Simulation summary

With PET-MAD (a learned potential, unrelaxed), we obtain for As_Ge at the a-Ti$_{0.50}$(Si,Ge)0.50/Si$_{0.5}$Ge$_{0.5}$ contact (plane 4, site 4, 3 Ge + 1 Si neighbours, sample 2) a segregation energy ΔE$_{seg}$ vs. bulk of 0.0259 eV.

With HSE06 (CP2K, on relaxed structures), we obtain for Si hopping along Si⁰-Si²⁺-O at a Si(001)/SiO2 interface, model B (entry 46: Si-Si 2.34 Å, Si-O-Si 150°) at +6.0% strain a formation energy E$_{f}$ relative to the atom in bulk crystalline Si of 3.43 eV and a site energy difference (final site minus initial site) of 0.0167 eV.